DFT results

When unstrained AlAs (cubic, F-43m) is measured, the band gap is 2.16 eV (indirect). Calculations on wurtzite AlAs (on the lattice of GaAs) with PBEsol yield a calculated band gap E_g of 1.62 eV.